First-principles data

Li₂PdF₆ in P4₂/mnm | r2SCAN+rVV10 | density 4.14 g/cm³ | energy above competing phases -128 meV/atom | cohesive energy 3.77 eV/atom [experimental value: density = 4.02 g/cm³ (Na2SnF6 type, X-ray)]
Cu4TiTe4 in Amm2 | r²SCAN | energy of formation -0.24 eV per atom
Gd2InGe2 in P4/mbm | PBE | largest atomic moment 6.97 μB | magnetisation 0.00 T | size of the spin polarisation at Fermi level 0.0 % | lead of parallel spins over the best other order -18 meV per magnetic atom
Tb3V2B10 in P6/mmm | PBE | energy of formation -0.62 eV per atom
LiCoGe in P3̄m1 | r²SCAN | density 6.40 g/cm³ | energy above competing phases 100 meV/atom | cohesive energy 3.52 eV/atom | states at Fermi level 0.52 per eV per atom
LaPt2Cu3 in P6/mmm | r²SCAN | net moment 0.00 μB per atom
CaMoF₆ in P4₂/mcm | r2SCAN+U | volume 13.3 Å³ per atom
YbYAs in I4/mmm | r²SCAN | calculated band gap 0.00 eV